## MgNi₃F₈ (No. 166), 2D form, N = 2 layers
HSE06 results
highest spin magnetic moment among all atomic sites: 1.725 Bohr magnetons

## Mn₂AgAl₃(1 1 0) slab (No. 123), d_slab = 7.8 Å
r2SCAN results
remark: doubtful
density of electronic states g(E) within roughly 0.2 eV on either side of the Fermi level: 0.482 states/eV per atom

## NaBi₃O₄Br₂(1 1 0) slab (No. 38), d_slab = 3.9 Å
HISS results
calculated Eg^dir: 4.126 eV

## ordered AlAs₀.₂₅Sb₀.₇₅(112̄0) slab (No. 156), d_slab = 10.6 Å
PBEsol+D3(BJ) results
E_vac − E_VBM: 5.1 eV

## In₂Al₂GaAs₄Sb (No. 44)
PBEsol results
heat of formation: -0.3 eV atom⁻¹

## MgCdTeSe (No. 9)
r2SCAN+D3(BJ)+SOC results
harmonic average of the effective mass of holes over crystal directions: 0.365 m0
MgCdSe₂–MgCdTe₂ mixing energy (I4̄2d endmembers as reference): 8.285 meV atom⁻¹

## Cd₃SnSe₄(1 0 0) slab (No. 121), d_slab = 6.2 Å
r2SCAN results
E_surf: 0.5 J/m2

## ZrNb3V8 (P3m1), neutral Nb vacancy (next to 3 Nb, 12 V and 1 Zr), 36-atom cell, from the pure elements
PET-OMat-S (machine-learned potential) results
formation energy: 4.6 eV